Li2SrZrO4 in I-42m was studied in DFT-r2SCAN, where its average electron effective mass equals 0.73 m₀.

Within DFT-r2SCAN, ordered CrAs0.25P0.75 in Pmm2, No. 25 is found to have a bulk modulus of 107 GPa.

Within DFT-r2SCAN, Zn9Au3La in C2/m, No. 12 is found to have an ε_1 at 633 nm of -13 and an ε_2 at 633 nm of 18.

Within DFT-r2SCAN, IrRbF5 in C2/c, No. 15 is found to have an average spin moment per Ir atom including induced moments of 1 μB.

Within DFT-r2SCAN, NbMn4Zn in F-43m is found to have an average Bader volume per Nb atom of 15.5 Å^3, an average Bader volume per Mn atom of 12.9 Å^3 and an average Bader volume per Zn atom of 13.9 Å^3.

CaLaAu10 in Pmmm was studied in DFT-r2SCAN, where its 5d orbital population per La atom (occupied states) equals 2.1, its occupied La 5d band center relative to the Fermi level equals -3.30 eV, its 4f orbital population per La atom (occupied states) equals 0.2, its occupied La 4f band center relative to the Fermi level equals -2.76 eV, its 5d orbital population per Au atom (occupied states) equals 9.7 and its occupied Au 5d band center relative to the Fermi level equals -4.71 eV.

Within r2SCAN+U, NpIn2SrF8 in Pmmm, No. 47 is found to have an average Bader volume per Sr atom of 16.9 Å^3, an average Bader volume per In atom of 28.5 Å^3, an average Bader volume per Np atom of 15.7 Å^3 and an average Bader volume per F atom of 15.2 Å^3.

MgKCl3 in Pm-3m, No. 221 was studied in r2SCAN shifted to the HSE06 gap, where its long-wavelength refractive index equals 1.66, its electronic dielectric constant equals 2.75, its 589 nm refractive index equals 1.68, its Abbe value equals 50, its energy at which direct absorption first reaches 1 per micrometre equals 6.31 eV and its theoretical onset–gap separation (E_onset − E_gap) equals 0.48 eV.